CaAlSi (space group P4/nmm) | PBEsol | volume: 20.5 Å3/atom
Sr2Fe2OS2H2 (space group I4/mmm, no. 139), on the lattice of Sr2Fe2OS2F2 | MACE-MPA-0 (machine-learned potential) | lowest optical phonon frequency at Γ (imaginary shown as negative): 70.88 cm⁻¹
Cs2ScO6Cl (space group Fm-3m, no. 225) | sX-LDA | theoretical E_g: 2.15 eV
In4AlP5 (space group Imm2, no. 44) | PBEsol | formation energy from the elements: -0.28 eV/atom
LiYS2 (space group R-3m) | HSE06+BSE | electron–hole binding energy of the lowest direct excitonic state: 0.423 eV | lowest dipole-allowed exciton energy: 3.506 eV | n at 589 nm including e–h interaction: 2.597
Mg2AgInSe4 (space group I-42m, no. 121), -0.75% biaxial strain in the (100) plane | r2SCAN | volume: 27.0 Å3/atom
Pt3Pd (space group Pm-3m, no. 221) | EAM (force field) | longitudinal wave speed c_L in a polycrystal: 4.378 km s⁻¹ | polycrystalline shear wave velocity: 1.825 km s⁻¹ | Debye temperature Θ_D from the average sound velocity: 249.7 K
Cs2ZnTiTe4 (space group I-42m) | HSE06 (remark: without LO-TO splitting) | highest-frequency Γ mode without LO–TO splitting: 272 cm⁻¹